{"compound": "low-density a-InGaZnO4 model with ρ = 5.24 g·cm⁻³", "system": "O atom (neighbours Ga at 1.83 Å (which has 4 O), Zn at 1.88 Å (3 O), Zn at 1.90 Å (3 O); 3.28 Å from the defect) at an O vacancy (charge 0; the missing O was bonded to 1 In and 2 Zn; nearest metals In at 1.7 Å, Zn at 1.7 Å, Zn at 2.9 Å, Ga at 3.1 Å and Ga at 3.3 Å), spectrum broadened by 1 eV, photon energies calibrated using the experimental ZnO peak", "method": "r²SCAN with a full core hole", "remark": "such values missed their lab check; a learned potential made the glass", "O K-edge onset energy (σ = 0.25 Mb) [eV]": 532.57, "intensity-weighted mean energy of the O K-edge absorption (528–548 eV) [eV]": 538.55, "location of the 1st of 3 maxima in the O K-edge absorption cross-section [eV]": 534.4, "energy of the 2nd of 3 maxima in the oxygen K-edge X-ray absorption spectrum [eV]": 536.6, "hν at O K-edge XAS peak 3 of 3 [eV]": 539.5}
{"compound": "amorphous Ga-Zn oxide (Ga:Zn = 2:1)", "system": "O atom (neighbours Ga at 1.83 Å (which has 5 O), Ga at 1.85 Å (4 O), Zn at 1.99 Å (4 O)), defect-free, quenched sample 4, 1 eV broadening, energy scale calibrated to ZnO's measured peak", "method": "r²SCAN with a full core hole", "remark": "such values missed their lab check; a learned potential made the glass", "O K-edge onset energy (σ = 0.25 Mb) [eV]": 532.22, "intensity-weighted mean energy of the O K-edge absorption (528–548 eV) [eV]": 539.05, "location of the 1st of 3 maxima in the O K-edge absorption cross-section [eV]": 533.5, "energy of the 2nd of 3 maxima in the oxygen K-edge X-ray absorption spectrum [eV]": 538.5, "hν at O K-edge XAS peak 3 of 3 [eV]": 543.7}